Relaxed structures from a DFT study of these cases:
- an O vacancy with 2 N in place of 2 O beside it near the interface of orthorhombic HfO2(100) on amorphous SiO2
- an O vacancy near the interface of orthorhombic HfO2(100) on amorphous SiO2

They can include metastable forms and reference structures, such as a clean host or a free molecule. Learned potentials proposed many of the starting structures, and made any amorphous part.

A periodic cell (Hf50N2O171Si37, charge +2), relaxed in HSE06:
260
Lattice="11.2608 0 0 0.0512 11.2991 0 0 0 25.829" pbc="T T T"
O 11.169 10.188 0.03
O 6.709 1.041 0.171
O 2.852 5.978 0.153
O 4.931 7.625 0.206
O 9.27 1.869 0.311
O 0.324 6.712 0.312
O 7.234 8.803 0.256
O 4.853 4.093 0.445
O 2.446 10.882 0.373
Hf 2.412 1.79 0.914
Hf 9.08 4.066 0.939
Hf 1.079 4.904 0.918
Hf 3.541 9.251 1.056
Hf 4.615 5.849 1.243
Hf 11.253 8.526 1.159
Hf 6.811 10.638 1.248
Hf 10.434 0.559 1.416
Hf 5.884 2.744 1.358
Hf 8.194 7.334 1.377
O 4.228 1.545 1.781
O 10.869 3.656 1.846
O 8.764 10.655 1.756
O 6.548 6.137 1.873
O 1.849 8.385 1.891
O 0.951 1.041 2.443
O 2.027 3.347 2.422
O 7.686 3.272 2.427
O 5.326 10.011 2.4
O 9.894 7.853 2.532
O 8.859 5.544 2.566
O 4.158 7.842 2.627
O 6.479 0.96 2.733
O 3.259 5.523 2.653
O 11.002 10.138 2.674
O 0.741 6.067 2.939
O 7.49 8.591 2.984
O 3.024 10.627 3.023
O 9.785 1.567 3.115
O 5.318 3.907 3.063
Hf 4.597 0.458 3.574
Hf 0.277 2.779 3.581
Hf 7.04 5.039 3.614
Hf 2.422 7.246 3.574
Hf 9.245 9.603 3.681
Hf 5.638 8.51 3.931
Hf 7.941 1.753 3.998
Hf 3.435 3.998 3.976
Hf 10.278 6.225 3.977
Hf 1.268 10.778 3.96
O 3.493 1.905 4.458
O 10.319 4.17 4.515
O 5.822 6.453 4.473
O 1.264 8.692 4.506
O 8.109 11.005 4.55
O 0.525 1.227 5.019
O 9.553 8.019 5.025
O 5.066 10.268 5.013
O 7.302 3.504 5.055
O 2.757 5.748 5.092
O 1.682 3.482 5.196
O 8.447 5.757 5.184
O 3.941 7.999 5.228
O 6.188 1.24 5.311
O 10.69 10.277 5.285
O 4.675 4.195 5.712
O 0.178 6.455 5.72
O 6.944 8.747 5.673
O 2.467 10.989 5.715
O 9.149 1.964 5.77
Hf 2.303 1.733 6.227
Hf 9.09 4.018 6.237
Hf 4.587 6.26 6.214
Hf 0.084 8.528 6.237
Hf 6.853 10.793 6.243
Hf 8.114 7.352 6.54
Hf 10.329 0.561 6.601
Hf 5.87 2.818 6.61
Hf 1.383 5.057 6.596
Hf 3.652 9.585 6.563
O 4.139 1.684 7.148
O 6.423 6.168 7.101
O 1.919 8.48 7.133
O 10.911 3.905 7.157
O 8.639 10.747 7.224
O 0.841 1.075 7.589
O 3.165 5.59 7.645
O 9.871 7.884 7.612
O 5.41 10.148 7.636
O 7.641 3.376 7.709
O 8.775 5.609 7.792
O 4.287 7.89 7.818
O 2 3.334 7.877
O 10.976 10.131 7.897
O 6.521 1.109 7.957
O 0.793 6.18 8.335
O 7.528 8.487 8.318
O 5.287 3.908 8.39
O 3.086 10.706 8.358
O 9.75 1.683 8.46
Hf 6.957 5.146 8.849
Hf 2.525 7.335 8.805
Hf 4.713 0.605 8.864
Hf 0.197 2.823 8.861
Hf 9.182 9.659 8.906
Hf 10.19 6.314 9.107
Hf 1.245 10.702 9.144
Hf 3.468 3.966 9.24
Hf 5.702 8.616 9.206
Hf 7.9 1.896 9.32
O 5.714 6.539 9.658
O 1.253 8.657 9.656
O 3.547 1.938 9.835
O 10.316 4.267 9.81
O 0.615 1.158 10.096
O 8.274 11.186 10.083
O 2.748 5.742 10.19
O 9.619 8.051 10.156
O 5.19 10.399 10.25
O 7.285 3.66 10.399
O 8.401 5.908 10.351
O 3.912 8.111 10.498
O 6.14 1.415 10.574
O 1.675 3.438 10.579
O 10.79 10.275 10.569
O 7.062 8.954 10.864
O 4.641 4.255 11.025
O 11.267 6.433 11.066
O 2.425 10.811 11.06
O 9.092 2.176 11.176
Hf 4.497 6.328 11.372
Hf 0.155 8.454 11.381
Hf 2.276 1.48 11.46
Hf 9.023 4.269 11.492
Hf 6.684 10.923 11.502
Hf 10.327 0.695 11.6
Hf 1.31 5.068 11.699
Hf 8.216 7.527 11.742
Hf 5.908 3.038 12.105
O 6.387 6.389 12.122
Hf 3.442 9.427 12.22
O 1.823 8.303 12.303
O 10.814 3.961 12.457
N 0.607 1.475 12.701
O 2.903 5.982 12.692
O 9.783 8.466 12.728
O 3.763 1.332 12.799
O 8.828 5.871 12.96
O 5.177 10.44 12.991
O 9.377 10.973 13.002
O 6.326 1.227 13.095
O 7.491 3.88 13.164
O 4.602 7.705 13.183
O 7.261 8.358 13.405
Si 0.288 2.898 13.48
Si 6.123 7.267 13.532
O 4.649 3.625 13.6
N 1.725 3.934 13.631
Si 4.919 0.611 13.709
Si 9.835 9.671 13.86
O 1.079 5.23 13.979
O 2.785 9.987 14.034
Si 7.863 5.206 14.123
Si 2.421 6.252 14.249
O 0.172 9.578 14.159
Si 3.34 3.81 14.496
O 6.553 6.093 14.586
O 10.718 2.731 14.817
Si 1.629 9.222 14.83
O 1.916 7.6 14.861
O 3.339 5.305 15.168
O 8.941 9.561 15.173
O 4.782 0.81 15.314
O 2.936 2.587 15.466
O 8.723 5.024 15.463
O 0.234 0.402 15.935
Si 10.853 1.849 16.16
Si 4.144 1.938 16.332
O 9.549 7.379 16.403
O 1.552 9.564 16.409
O 5.085 3.261 16.512
O 9.347 1.603 16.66
Si 9.381 5.81 16.739
Si 9.102 8.919 16.652
O 10.766 5.07 17.102
Si 0.448 10.54 17.064
O 0.472 2.682 17.225
O 10.318 9.737 17.343
O 7.472 3.237 17.365
O 7.695 9.038 17.467
O 3.695 1.444 17.805
Si 5.999 3.702 17.776
Si 8.6 2.257 17.924
Si 11.039 3.832 18.125
O 8.552 5.684 18.091
O 6.024 5.267 18.199
O 0.92 11.248 18.435
O 9.691 3.147 18.734
O 7.906 1.073 18.75
O 5.505 2.82 19.023
Si 7.01 8.892 18.953
Si 7.297 5.857 19.059
O 5.391 9.007 19.171
Si 4.23 1.879 19.302
O 0.734 4.277 19.312
O 7.298 7.4 19.467
O 1.237 6.865 19.651
O 7.711 9.994 19.894
Si 0.297 10.905 19.895
O 10.018 11.277 19.884
Si 8.39 0.123 19.96
O 0.458 9.322 20.023
O 4.7 0.563 20.08
O 3.256 2.671 20.34
Si 1.179 5.405 20.346
O 7.46 5.008 20.415
O 3 8.719 20.381
Si 1.472 8.204 20.532
Si 4.602 8.757 20.588
O 2.656 5.117 20.897
O 0.942 0.404 21.095
O 5.08 4.306 21.225
O 8.061 0.879 21.318
O 5.094 7.409 21.337
Si 3.554 3.894 21.399
O 0.19 5.461 21.631
Si 4.664 0.182 21.659
Si 6.58 4.587 21.701
O 4.999 9.906 21.659
O 0.999 7.907 22.056
O 3.237 0.469 22.299
O 7.228 3.244 22.296
Si 7.24 1.647 22.431
Si 1.661 0.635 22.506
O 5.747 1.043 22.49
O 6.484 5.768 22.807
Si 0.422 6.574 22.787
Si 5.43 6.997 22.863
O 3.321 3.643 22.987
O 1.345 2.096 23.128
O 10.324 6.693 23.646
O 1.247 10.845 23.629
O 4.076 6.646 23.657
O 6.141 8.207 23.703
O 8.067 1.356 23.794
O 1.588 6.196 23.825
Si 2.48 2.803 24.082
Si 2.796 6.917 24.631
O 3.295 1.7 24.918
Si 10.132 6.379 25.232
O 2.629 8.44 25.151
Si 5.863 8.655 25.205
Si 1.149 11.027 25.21
Si 7.9 1.881 25.273
O 1.861 3.527 25.46
O 10.626 4.73 25.495
O 7.406 3.376 25.635
O 5.199 10.074 25.619
O 0.586 1.188 25.75
O 8.594 5.838 25.799
O 9.638 7.929 25.821

A periodic cell (Hf50N2O171Si37, charge +1, net moment 1 μB), relaxed in HSE06:
260
Lattice="11.2608 0 0 0.0512 11.2991 0 0 0 25.829" pbc="T T T"
O 9.634 7.961 0.005
O 11.169 10.214 0.04
O 6.715 1.055 0.157
O 2.852 6.007 0.158
O 4.929 7.647 0.212
O 9.271 1.879 0.285
O 0.32 6.745 0.322
O 7.23 8.834 0.258
O 4.862 4.123 0.433
O 2.446 10.914 0.388
Hf 2.408 1.822 0.925
Hf 9.073 4.09 0.932
Hf 1.076 4.933 0.928
Hf 3.54 9.284 1.078
Hf 11.247 8.557 1.177
Hf 4.613 5.87 1.254
Hf 6.809 10.665 1.262
Hf 10.427 0.59 1.428
Hf 5.885 2.767 1.35
Hf 8.188 7.364 1.387
O 4.226 1.577 1.786
O 10.862 3.675 1.84
O 8.762 10.687 1.758
O 6.546 6.168 1.871
O 1.845 8.415 1.895
O 7.68 3.298 2.415
O 2.019 3.377 2.413
O 5.315 10.043 2.408
O 0.945 1.072 2.459
O 9.884 7.883 2.543
O 8.854 5.569 2.556
O 4.15 7.869 2.63
O 6.475 0.99 2.73
O 3.243 5.551 2.652
O 10.994 10.171 2.685
O 0.73 6.093 2.935
O 5.309 3.944 3.045
O 7.48 8.629 2.979
O 3.016 10.659 3.039
O 9.775 1.595 3.119
Hf 4.595 0.49 3.592
Hf 0.268 2.809 3.591
Hf 7.035 5.066 3.615
Hf 2.414 7.277 3.585
Hf 9.241 9.633 3.701
Hf 5.63 8.542 3.943
Hf 7.934 1.776 4.012
Hf 3.427 4.028 3.979
Hf 10.267 6.254 3.984
Hf 1.259 10.813 3.983
O 3.483 1.936 4.465
O 10.3 4.193 4.509
O 5.812 6.48 4.464
O 1.251 8.727 4.502
O 8.091 11.03 4.554
O 0.512 1.264 5.049
O 7.289 3.526 5.048
O 9.54 8.049 5.029
O 5.052 10.299 5.024
O 2.75 5.778 5.089
O 1.667 3.517 5.17
O 8.435 5.782 5.17
O 3.931 8.031 5.223
O 6.174 1.263 5.306
O 10.681 10.31 5.298
O 4.663 4.218 5.702
O 0.169 6.488 5.704
O 6.929 8.775 5.669
O 2.446 11.02 5.734
O 9.136 1.979 5.783
Hf 2.288 1.776 6.246
Hf 9.074 4.042 6.243
Hf 4.574 6.294 6.219
Hf 0.085 8.561 6.252
Hf 6.839 10.821 6.264
Hf 8.096 7.374 6.543
Hf 10.325 0.587 6.649
Hf 5.845 2.839 6.62
Hf 1.375 5.09 6.594
Hf 3.634 9.615 6.581
O 6.404 6.189 7.088
O 1.922 8.478 7.113
O 4.13 1.685 7.151
O 10.898 3.941 7.153
O 8.637 10.755 7.231
O 3.16 5.616 7.644
O 9.866 7.908 7.605
O 5.395 10.169 7.647
O 0.845 1.112 7.654
O 7.622 3.39 7.702
O 2.006 3.36 7.814
O 8.741 5.63 7.766
O 4.282 7.909 7.806
O 6.509 1.114 7.949
O 11.006 10.159 7.91
O 0.786 6.209 8.306
O 7.519 8.497 8.299
O 5.263 3.919 8.38
O 3.068 10.716 8.38
O 9.733 1.678 8.488
Hf 2.525 7.367 8.817
Hf 4.698 0.624 8.893
Hf 0.199 2.862 8.878
Hf 6.931 5.167 8.86
Hf 9.21 9.637 8.89
Hf 10.179 6.289 9.095
Hf 3.431 4.026 9.235
Hf 5.69 8.617 9.213
Hf 1.259 10.779 9.242
Hf 7.861 1.946 9.324
O 5.691 6.55 9.651
O 1.292 8.717 9.665
O 3.5 1.968 9.834
O 10.201 4.244 9.762
O 9.602 8.034 10.138
O 8.338 11.205 10.139
O 0.538 1.238 10.22
O 2.753 5.793 10.197
O 8.373 5.915 10.344
O 5.163 10.393 10.259
O 1.6 3.509 10.417
O 7.226 3.689 10.385
O 6.112 1.392 10.532
O 3.903 8.14 10.479
O 10.773 10.22 10.525
O 7.077 8.974 10.83
O 11.281 6.417 10.93
O 4.59 4.255 11.032
O 2.447 10.957 11.114
O 8.967 2.187 11.184
Hf 4.455 6.364 11.408
Hf 0.17 8.382 11.371
Hf 10.101 0.591 11.468
Hf 2.321 1.714 11.522
Hf 8.975 4.26 11.495
Hf 6.667 10.924 11.492
Hf 8.221 7.532 11.729
Hf 1.32 5.112 11.79
O 6.379 6.422 12.109
Hf 5.808 3.045 12.171
Hf 3.43 9.507 12.213
O 1.841 8.349 12.29
O 10.812 3.861 12.376
N 0.403 1.315 12.664
O 4.026 1.459 12.664
O 9.817 8.454 12.715
O 2.955 5.96 12.75
O 8.813 5.875 12.946
O 5.2 10.472 13.003
O 9.406 10.932 13.024
O 6.471 1.209 13.086
N 2.005 3.374 13.061
O 4.628 7.806 13.113
O 7.446 3.911 13.174
Si 0.401 2.893 13.375
O 7.279 8.404 13.369
Si 6.122 7.329 13.5
O 0.688 5.904 13.584
Si 5.04 0.655 13.696
O 4.688 3.727 13.682
Si 9.88 9.626 13.877
O 2.758 10.097 14.013
Si 7.832 5.24 14.115
Si 2.118 6.27 14.194
O 0.193 9.523 14.25
Si 3.178 3.718 14.29
O 6.55 6.172 14.577
O 11.051 2.817 14.824
O 2.163 7.681 14.931
Si 1.701 9.238 14.866
O 2.801 5.099 15.085
O 8.949 9.529 15.17
O 4.863 0.882 15.289
O 2.923 2.526 15.382
O 8.693 5.056 15.462
O 0.27 0.436 15.938
Si 10.981 1.919 16.152
Si 4.143 2.001 16.284
O 9.581 7.382 16.449
O 1.613 9.624 16.446
O 9.419 1.778 16.521
O 5.054 3.329 16.531
Si 9.385 5.808 16.735
Si 9.129 8.923 16.658
O 10.759 5.043 17.089
Si 0.474 10.572 17.066
O 0.54 2.686 17.306
O 7.464 3.239 17.343
O 10.339 9.767 17.333
O 7.723 9.056 17.476
O 3.706 1.483 17.765
Si 8.636 2.279 17.834
Si 6 3.716 17.778
Si 11.044 3.839 18.145
O 8.568 5.679 18.102
O 6.043 5.275 18.231
O 0.837 0 18.449
O 8.013 1.01 18.598
O 9.69 3.137 18.724
O 5.536 2.812 19.027
Si 7.025 8.91 18.952
Si 7.32 5.872 19.073
O 5.403 9.01 19.161
Si 4.23 1.899 19.266
O 0.695 4.308 19.355
O 7.325 7.422 19.471
O 1.24 6.887 19.665
Si 8.39 0.159 19.913
O 7.691 10.037 19.895
Si 0.296 10.928 19.91
O 0.479 9.346 20.012
O 10.012 11.267 19.977
O 4.662 0.571 20.054
O 3.272 2.704 20.318
O 7.482 5.046 20.445
Si 1.169 5.434 20.37
O 3.011 8.737 20.38
Si 1.483 8.23 20.535
Si 4.614 8.778 20.578
O 2.645 5.135 20.915
O 0.954 0.424 21.106
O 7.997 1.018 21.197
O 5.082 4.355 21.213
O 5.103 7.436 21.339
Si 3.562 3.916 21.39
Si 4.656 0.206 21.636
O 5.009 9.933 21.643
Si 6.575 4.633 21.714
O 0.182 5.505 21.655
O 1.005 7.948 22.061
O 3.242 0.484 22.306
O 7.203 3.296 22.338
Si 7.223 1.695 22.4
Si 1.668 0.658 22.518
O 5.737 1.075 22.46
O 6.477 5.809 22.824
Si 0.421 6.623 22.802
Si 5.424 7.037 22.871
O 3.34 3.652 22.98
O 1.355 2.122 23.133
O 1.25 10.873 23.644
O 4.067 6.685 23.657
O 10.323 6.745 23.659
O 6.129 8.251 23.708
O 8.057 1.365 23.756
O 1.586 6.239 23.837
Si 2.491 2.831 24.087
Si 2.796 6.955 24.645
O 3.3 1.729 24.928
Si 7.901 1.891 25.246
Si 10.13 6.414 25.242
O 2.631 8.477 25.161
Si 5.855 8.684 25.217
Si 1.151 11.055 25.225
O 1.865 3.56 25.457
O 10.625 4.765 25.495
O 7.412 3.389 25.613
O 5.19 10.101 25.633
O 0.587 1.217 25.76
O 8.591 5.869 25.798

A periodic cell (Hf50N2O171Si37), relaxed in HSE06:
260
Lattice="11.2608 0 0 0.0512 11.2991 0 0 0 25.829" pbc="T T T"
O 9.639 7.958 0.011
O 11.177 10.204 0.035
O 6.72 1.05 0.153
O 2.86 6.001 0.157
O 4.933 7.639 0.217
O 9.277 1.875 0.276
O 0.33 6.745 0.321
O 7.234 8.83 0.259
O 4.871 4.123 0.423
O 2.451 10.911 0.385
Hf 2.407 1.816 0.93
Hf 9.077 4.088 0.936
Hf 1.084 4.935 0.945
Hf 3.546 9.289 1.101
Hf 11.253 8.553 1.185
Hf 5.885 2.766 1.349
Hf 4.619 5.862 1.265
Hf 6.816 10.662 1.268
Hf 10.43 0.585 1.427
Hf 8.192 7.36 1.395
O 4.23 1.573 1.779
O 10.866 3.668 1.834
O 8.767 10.682 1.752
O 6.552 6.166 1.871
O 1.851 8.41 1.897
O 0.951 1.064 2.445
O 7.681 3.293 2.41
O 2.02 3.369 2.41
O 5.322 10.031 2.41
O 9.89 7.878 2.547
O 3.231 5.542 2.644
O 8.858 5.565 2.555
O 4.153 7.86 2.639
O 6.474 0.986 2.726
O 10.996 10.168 2.683
O 0.729 6.087 2.929
O 5.308 3.955 3.029
O 7.486 8.624 2.98
O 3.024 10.651 3.021
O 9.776 1.592 3.107
Hf 4.602 0.482 3.597
Hf 0.27 2.804 3.595
Hf 7.041 5.062 3.622
Hf 2.419 7.27 3.598
Hf 9.248 9.626 3.711
Hf 7.937 1.771 4.016
Hf 3.431 4.025 3.985
Hf 10.27 6.248 3.994
Hf 5.637 8.533 3.956
Hf 1.267 10.803 3.982
O 3.494 1.935 4.45
O 10.303 4.189 4.501
O 5.817 6.473 4.463
O 1.256 8.721 4.5
O 8.094 11.025 4.547
O 0.52 1.252 5.02
O 7.289 3.521 5.04
O 9.541 8.043 5.033
O 5.057 10.292 5.022
O 2.756 5.77 5.085
O 1.672 3.509 5.164
O 8.442 5.776 5.174
O 3.937 8.022 5.229
O 6.181 1.256 5.305
O 10.691 10.299 5.293
O 4.667 4.211 5.698
O 0.184 6.487 5.695
O 6.933 8.768 5.671
O 2.465 11.012 5.715
O 9.144 1.977 5.763
Hf 2.295 1.768 6.245
Hf 4.579 6.286 6.235
Hf 9.072 4.035 6.254
Hf 0.085 8.555 6.265
Hf 6.841 10.817 6.278
Hf 10.323 0.582 6.644
Hf 5.843 2.828 6.634
Hf 1.378 5.081 6.601
Hf 8.1 7.369 6.563
Hf 3.644 9.61 6.595
O 4.132 1.674 7.147
O 10.902 3.94 7.136
O 6.409 6.181 7.09
O 1.924 8.485 7.118
O 8.642 10.744 7.215
O 0.846 1.102 7.597
O 3.159 5.611 7.637
O 9.874 7.891 7.604
O 7.62 3.382 7.693
O 5.406 10.159 7.651
O 2.008 3.352 7.808
O 8.741 5.621 7.772
O 4.286 7.902 7.81
O 10.997 10.154 7.915
O 6.502 1.115 7.956
O 0.787 6.199 8.299
O 7.526 8.496 8.305
O 9.732 1.683 8.444
O 5.259 3.916 8.38
O 3.083 10.71 8.373
Hf 2.53 7.348 8.825
Hf 4.697 0.626 8.929
Hf 0.205 2.845 8.869
Hf 6.935 5.148 8.876
Hf 9.206 9.653 8.917
Hf 10.183 6.287 9.105
Hf 5.699 8.618 9.228
Hf 1.269 10.744 9.234
Hf 7.883 1.915 9.336
Hf 3.428 3.991 9.261
O 5.703 6.547 9.653
O 1.278 8.682 9.663
O 3.501 1.968 9.836
O 10.208 4.234 9.752
O 0.571 1.195 10.115
O 9.599 8.039 10.14
O 8.291 11.184 10.067
O 2.751 5.775 10.196
O 8.382 5.901 10.348
O 5.186 10.39 10.275
O 1.575 3.494 10.418
O 7.249 3.663 10.382
O 3.904 8.133 10.474
O 6.124 1.386 10.557
O 10.794 10.226 10.567
O 11.27 6.414 10.928
O 7.077 8.957 10.85
O 4.606 4.258 11.03
O 2.453 10.928 11.091
O 9.021 2.157 11.174
Hf 4.448 6.355 11.41
Hf 0.169 8.382 11.39
Hf 8.998 4.235 11.5
Hf 6.72 10.927 11.514
Hf 10.252 0.642 11.562
Hf 2.217 1.689 11.566
Hf 8.221 7.512 11.732
Hf 1.294 5.095 11.81
O 6.374 6.402 12.112
Hf 5.786 3.03 12.186
Hf 3.443 9.517 12.2
O 1.851 8.359 12.289
O 10.802 3.873 12.409
N 0.467 1.3 12.708
O 4.013 1.463 12.662
O 2.941 5.969 12.743
O 9.81 8.415 12.727
O 8.805 5.856 12.949
O 5.206 10.467 13.007
O 9.289 10.886 12.953
O 6.461 1.209 13.109
N 1.995 3.403 13.066
O 4.629 7.793 13.117
O 7.442 3.888 13.181
Si 0.403 2.829 13.371
O 7.282 8.375 13.386
Si 6.119 7.307 13.503
O 0.671 5.954 13.576
Si 5.017 0.653 13.689
O 4.675 3.74 13.691
Si 9.837 9.635 13.84
O 2.756 10.117 13.996
Si 7.826 5.221 14.112
Si 2.106 6.301 14.182
O 0.164 9.565 14.201
Si 3.157 3.744 14.287
O 6.541 6.147 14.581
O 11.053 2.897 14.838
Si 1.672 9.272 14.825
O 2.14 7.715 14.92
O 2.791 5.134 15.081
O 8.94 9.548 15.163
O 4.837 0.888 15.288
O 2.908 2.562 15.397
O 8.689 5.057 15.466
O 0.238 0.47 15.939
Si 10.975 1.965 16.131
Si 4.129 2.015 16.275
O 9.575 7.397 16.443
O 1.576 9.652 16.411
O 9.41 1.827 16.513
O 5.054 3.334 16.535
Si 9.121 8.938 16.644
Si 9.378 5.822 16.727
Si 0.449 10.599 17.047
O 10.753 5.068 17.109
O 0.531 2.7 17.316
O 10.318 9.788 17.333
O 7.458 3.263 17.367
O 7.712 9.061 17.468
O 3.696 1.499 17.764
Si 8.637 2.304 17.835
Si 5.988 3.729 17.782
Si 11.041 3.854 18.15
O 8.552 5.703 18.093
O 6.024 5.289 18.238
O 0.828 0.004 18.442
O 8.025 1.024 18.592
O 9.686 3.158 18.738
Si 7.019 8.921 18.943
O 5.524 2.826 19.035
Si 7.309 5.886 19.067
O 5.397 9.021 19.16
Si 4.22 1.909 19.262
O 0.696 4.318 19.362
O 7.315 7.435 19.474
O 1.249 6.896 19.671
Si 8.391 0.17 19.906
O 7.686 10.05 19.884
Si 0.296 10.934 19.903
O 4.652 0.578 20.048
O 0.479 9.352 20.012
O 10.011 11.269 19.989
O 3.266 2.71 20.325
O 7.476 5.058 20.439
Si 1.173 5.443 20.374
O 3.012 8.751 20.391
Si 1.484 8.24 20.54
Si 4.616 8.79 20.581
O 2.648 5.143 20.921
O 0.958 0.428 21.101
O 7.991 1.026 21.19
O 5.081 4.358 21.225
O 5.104 7.448 21.342
Si 3.56 3.919 21.398
Si 4.655 0.218 21.631
O 5.019 9.947 21.64
Si 6.577 4.642 21.712
O 0.186 5.515 21.658
O 1.001 7.959 22.064
O 3.241 0.486 22.304
O 7.213 3.307 22.333
Si 7.223 1.706 22.396
Si 1.667 0.66 22.516
O 5.732 1.096 22.45
O 6.483 5.82 22.82
Si 0.426 6.631 22.809
Si 5.426 7.045 22.875
O 3.334 3.655 22.985
O 1.352 2.124 23.13
O 1.252 10.872 23.639
O 4.071 6.685 23.656
O 10.328 6.748 23.664
O 6.127 8.258 23.713
O 8.053 1.369 23.75
O 1.595 6.248 23.835
Si 2.486 2.83 24.093
Si 2.804 6.958 24.653
O 3.296 1.724 24.924
Si 7.904 1.889 25.245
Si 10.136 6.412 25.25
O 2.641 8.479 25.165
Si 5.855 8.681 25.227
Si 1.156 11.049 25.224
O 1.865 3.558 25.462
O 10.632 4.766 25.499
O 7.417 3.387 25.608
O 5.192 10.098 25.64
O 0.589 1.211 25.751
O 8.596 5.866 25.798
